Simulation summary

[PBE] Ba2Pd7Hg3O14 in C2/m, monoclinic, Hg_i^{0} center, pure-element reservoirs, 26-atom supercell: E_form = 2.13 eV